## Al2O3 (amorphous, bare surface), surface O atom (bonded to 2 Al; 2.8 Å below the adsorbate-free surface's top heavy atom) beside reacted acetylacetone (enol) (split into C5H7O2 (on Al) and H (on O)), areal coverage of 0.90 per square nanometer
r²SCAN ΔSCF on r²SCAN+rVV10 geometries results
remark: one small patch, and a learned potential made the glass; other products may be lower
O 1s BE (vs. E_vac of the adsorbate-free surface, one-point calibration to experiment): 536.17 eV
binding energy offset of the oxygen 1s photoemission peak from the substrate's own peak: -0.70 eV
initial-state part of BE(O 1s) − BE(substrate O 1s): -0.49 eV
ΔBE_final(O 1s) vs. substrate peak: -0.21 eV

## hydroxylated m-HfO2(-111) with terminal and bridging OH coverages of 2.3 and 2.3 nm⁻², O atom (in Cl2OV; bonded to V, and to Hf of the surface) of the adsorbed product of the step O-H* + VOCl3 → O-VOCl2* + HCl, areal coverage of 0.76 per square nanometer
r²SCAN ΔSCF on r²SCAN+rVV10 geometries results
remark: its lab check passed, but had no case like this; the product may have lower forms
O 1s BE (vs. E_vac of the adsorbate-free surface, one-point calibration to experiment): 535.79 eV
binding energy offset of the oxygen 1s photoemission peak from the substrate's own peak: 0.58 eV
initial-state part of BE(O 1s) − BE(substrate O 1s): 0.92 eV
ΔBE_final(O 1s) vs. substrate peak: -0.34 eV

## OH-terminated α-cristobalite SiO2(101) bearing 4.9 single Si–OH groups per square nanometer, O atom (in C10H10O3Y; bonded to 2 O) of the adsorbed product of the step O-Y(C5H5)2* + O3 → O-Y(C5H5)(C5H5O3)* (earlier: YCp3 binds at O-H and loses Cp as CpH), areal coverage of 0.61 per square nanometer
PBEsol ΔSCF on r²SCAN+rVV10 geometries results
remark: its lab check passed, but had no case like this; the product may have lower forms; less sure, as electrons probably drifted into a level that the hole pulls down
O 1s BE (vs. E_vac of the adsorbate-free surface, one-point calibration to experiment): 539.93 eV
binding energy offset of the oxygen 1s photoemission peak from the substrate's own peak: 1.99 eV